Calculated properties

a mean-field microkinetic model on optB88-vdW//rev-vdW-DF2 (worse than guessing on published processes) gives thermal ALD of W on W(110) from W((CH3)3CN)2(N(CH3)2)2, then HCOOH (doses: 10 Pa for 2 s then 100 Pa for 10 s, with 5 s purges) (remark: this model missed its lab check; the model has no sink for the precursor's carbon, so any that stays limits growth; saturation is unsure, as dense layers rebuild the surface; no growth of W, with solid W17O47 favoured; that may be false, as this functional puts deposition too far uphill) a net W GPC at 300 °C of 0.00 atoms/nm².